Simulation summary

Ca1 Cu2 Ge2 Sc1 (11-20) in P-3m1, 8.4-Å-thick slab / r2SCAN / ⟨dNN⟩: 2.551 Å / slab thickness between the outermost nuclei: 6.627 Å / shortest interatomic distance: 2.400 Å
alpha-Si3N4 in P31c, lithium-on-silicon substitution (Li_Si) (site 1 of 2), 1 of 24 replaced / HSE06 / a: 7.759 Å / c: 5.645 Å / ⟨dNN⟩ (dopant site, 4-fold coordination): 1.921 Å / per-atom volume change ΔV/V0: 1.149 %
I1 N1 Th1 in P4/nmm, isolated sheet, 3 ML / SevenNet-0+D3(BJ) (machine-learned potential) / energy of cleavage: 0.33 J m-2
Mo1 W5 in P4/mmm / OFR2 / N(E) within ~0.2 eV of EF: 0.489 states/eV per atom
Mo1 S5 Se1 Ta2, neutral vacant tantalum site (Va_Ta) in a sheet, 36-atom host supercell, chemical potentials taken from the elemental phases / HSE06 (remark: doubtful: it includes the strain energy of another functional's geometry) / formation energy: 6.34 eV
Se3 Sn2 Sr1 (110) in Pmc21, 11.3-Å-thick slab / r2SCAN / surface energy per unit area: 0.31 J m-2
Lu2TiO5 in Cmcm, (001) surface, 10.3 Å film / SCAN+rVV10 / ionisation energy: 4.73 eV
Ba1 Ge1 Ni1 in Cmce / r2SCAN+rVV10 / computed bandgap: 0.00 eV
Ag3 Al7 (110) in C2/m, 5.8-Å-thick slab / HSE06 (remark: doubtful) / N(E) within ~0.2 eV of EF: 0.248 states/eV per atom
Ba2 Sb2 Sr1 (11-20) in P-3m1, 8.6-Å-thick slab / HSE06 / computed bandgap: 0.88 eV
C1 Ge1 Ru2 Y1 in Cmcm / AM05 / N(E) within ~0.4 eV of EF: 0.625 states/eV per atom
Nb1 Se1 Te2 in Pm / r2SCAN+D3(BJ) / avg. distance from Te to its 3 NNs: 2.854 Å / avg. distance from Se to its 3 NNs: 2.683 Å